Computed values

KNaZnSe2, (001) film, about 8 Å thick (on the ordered crystal's own axes), with O for the outermost Se by PBEsol → ionisation energy 3.96 eV
In4AlN5(100) surface [I-4m2], film thickness 6.9 Å by TASK (remark: doubtful: the cells may differ in a second way, such as a distortion that only some of them made, so their differences needn't come from the stated change) → ionisation energy 5.08 eV
HgZn2S3(11-20) surface [P3m1], film thickness 5.8 Å by r2SCAN → ionisation energy 6.13 eV
Ga3AlAs3Sb(11-20) surface [R3m], film thickness 10.2 Å by PBEsol → ionisation energy 4.86 eV
beta-SrCN2 [R-3m], (10-10) surface, 6.8 Å film by LDA → ionisation energy 5.29 eV
CdGePAs(010) surface [Cc], film thickness 8.2 Å by LDA → ionisation energy 5.34 eV
InGa2AlP4(11-20) surface [P3m1], film thickness 5.9 Å by PBEsol → ionisation energy 5.65 eV
Ca2WO5(001) surface [C2], film thickness 10.7 Å by r2SCAN → ionisation energy 5.59 eV
In2MnZr2Se6(010) surface [C2/m], film thickness 11.3 Å by HSE06 → ionisation energy 5.41 eV
K2CuNbSe4(010) surface [Fddd], film thickness 16.7 Å by r2SCAN → ionisation energy 4.77 eV
Cu2ZrS3 [P21/m], sheet, 2 layers by HSE06+D3 (remark: doubtful: the cells may differ in a second way, such as a distortion that only some of them made, so their differences needn't come from the stated change) → ionisation energy 5.79 eV
Cs2CaClI3 [Immm], (010) surface, 9.1 Å film by SG4 → ionisation energy 5.19 eV